{"compound": "rhombohedral AlIr", "space_group": "R-3m, no. 166", "system": "constrained to the AlCu lattice", "method": "DFT-r2SCAN", "mean distance to the nearest neighbour [Å]": 2.586, "mean distance from the Ir site to its 12 nearest neighbours [Å]": 2.664}
{"compound": "WZ aluminum arsenide", "method": "r2SCAN+D4", "hole mass (harmonic mean over directions) [m_e]": 0.334}
{"compound": "orthorhombic TiWRu3Ni3", "space_group": "Pmm2, no. 25", "method": "DFT-PBEsol", "volume [Å³ per atom]": 12.7}
{"compound": "orthorhombic Ti3W2VN6", "space_group": "Amm2, no. 38", "system": "external pressure of 4 GPa", "method": "DFT-PBE", "lattice constant a [Å]": 5.330, "lattice constant b [Å]": 2.872, "lattice constant c [Å]": 14.91, "density [g/cm³]": 9.401, "mean distance to the nearest neighbour [Å]": 2.107, "shortest distance from N to its first shell of neighbours [Å]": 2.087}